First-principles data

* KCdF3 [Pm-3m], on the lattice of KZnF3: PBEsol shear modulus (VRH average) 29.16 GPa, VRH Young's modulus 82.98 GPa, elastic stiffness coefficient c11 339.5 GPa, elastic stiffness coefficient c12 99.07 GPa, elastic stiffness coefficient c44 4.60 GPa
* CaPbF4 [P4/mmm]: rSCAN me* 0.87 m_e
* hexagonal NbB2, -2% [0001] uniaxial strain: PBEsol wavenumber of the lowest-lying optical phonon at the Brillouin zone centre (negative if imaginary) 441.6 cm^-1
* MgZnPI, sheet, uniaxial ΔL/L0 = +2% along the in-plane direction orthogonal to a shortest lattice vector: PW91 calculated energy band gap 0.94 eV